Simulation summary

Crystal & Space group & Functional & Result \\
\hline
MgHfZnGa & Pmmm & r2SCAN meta-GGA & ε″ (interband, 0.5 eV) 26; ε″ (interband, 0.75 eV) 25; ε″ (interband, 1 eV) 21; ε″ (interband, 1.25 eV) 20; ε″ (interband, 1.5 eV) 18; ε″ (interband, 2 eV) 17 \\
ordered Sn$_{0.75}$Ge$_{0.25}$ & P$\bar{4}$m2, #115 & r2SCAN meta-GGA & opaque-surface solar absorptance α$_{sol}$ 55 %; VLT (10 nm film) 29 %; spectral extent of optical hyperbolicity 0.00 eV; average interband contribution to Im(ε) in the 800–2500 nm range 12 \\
Rb6MgO4 & P63mc & r2SCAN meta-GGA & DOS effective mass m$_{d}$* of the conduction band 0.51 m0; effective density of states at the conduction band edge at room temperature 9e+18 cm⁻³; energy offset of the second conduction band from the first 1.24 eV; m$_{h}$ 3.8 m0; hole DOS mass m$_{dh}$ 3.5 m0; effective density of states in the valence band at room temperature 1.6e+20 cm⁻³ \\
orthorhombic Sr₂USe₄ & Pbam, no. 55 & r²SCAN+rVV10 & theoretical band gap 0.60 eV \\
C$_{13}$H$_{7}$Cl$_{3}$O$_{3}$ & P$\bar{1}$, #2 & r²SCAN+rVV10 & Pugh's ratio B/G 2.01; longitudinal sound velocity 3.54 km/s; transverse elastic wave velocity v$_{t}$ 1.93 km/s; average speed of sound 2.16 km/s; Debye temperature 285 K; minimum phonon thermal conductivity 0.81 W/(m K) \\
Y4RhGa & C2/c & r2SCAN meta-GGA & magnetization M 0.00 μB/atom \\
Ag3Ga3Sn & P63/mmc & r2SCAN meta-GGA & electronic DOS at the Fermi energy 0.42 per eV per atom \\
CrMnFeGa & F-43m & r2SCAN meta-GGA & unscreened Drude plasma energy 2.93 eV; lowest volume plasmon energy E$_{p}$ 15.84 eV; opaque-surface solar absorptance α$_{sol}$ 51 %; VLT (10 nm film) 22 %; average interband contribution to Im(ε) in the 800–2500 nm range 28 \\
cubic Li3Bi & Fm-3m & r²SCAN shifted to the HSE06 gap & linear absorption coefficient (direct transitions, 589 nm) 5.4 per μm; photovoltaic efficiency limit of a 0.5 μm film from direct optical transitions 11.1 % \\
MgAgAu$_{2}$ & I4/mmm, #139 & r2SCAN meta-GGA & cell volume per atom 17.3 Å³/atom \\
K$_{3}$CdF$_{7}$ & Cm, #8 & r2SCAN meta-GGA & cell volume per atom 18.4 Å³/atom \\
Zr$_{4}$Co$_{3}$Al$_{16}$ & P4/mmm, #123 & r2SCAN meta-GGA & unscreened Drude plasma energy 3.22 eV; minimum Drude plasma frequency over polarization directions 2.41 eV; lowest volume plasmon energy E$_{p}$ 16.54 eV; opaque-surface solar absorptance α$_{sol}$ 44 %; VLT (10 nm film) 24 %; spectral extent of optical hyperbolicity 0.00 eV \\